DFT results

InAl3PSb3 (R3m) was studied in OFR2, where its mean atomic volume equals 28.1 Å³/atom.
Within HISS+SOC, ordered ZnS0.25Te0.75 (Pmm2, orthorhombic) is found to have a theoretical direct gap Eg,dir of 2.045 eV.
LiInTe2 (P-3m1, trigonal) (uniaxial strain ∥ [11-20]: -1.5%) was studied in r²SCAN (remark: without LO-TO splitting), where its highest-frequency Γ mode without LO–TO splitting equals 236 1/cm.
Within SevenNet-l3i5 (machine-learned potential), La2Rh4CuNiB2 (I4/mmm) (remark: without LO-TO splitting) is found to have a highest-frequency Γ mode without LO–TO splitting of 562 1/cm.